* α-cristobalite SiO2(101) with 4.9 single silanols per nm², reaction O-GaEt2* + H2 → O-GaHEt* + C2H6 (co-reactant's ligand exchange; following O-H* + GaEt3 → O-GaEt2* + C2H6; the grafted Ga is bonded to one O and one OH of the surface), 1.63 nm² cell: RPBE//r2SCAN+rVV10 (remark: r2SCAN+rVV10 missed its lab check on barriers) activation barrier (from the adsorbed state) 1.61 eV, transition-state energy (relative to the separated reactants) 1.65 eV, reverse barrier (from the adsorbed products) 2.22 eV, overall barrier (largest rise from any state to a later one, desorption included) 1.65 eV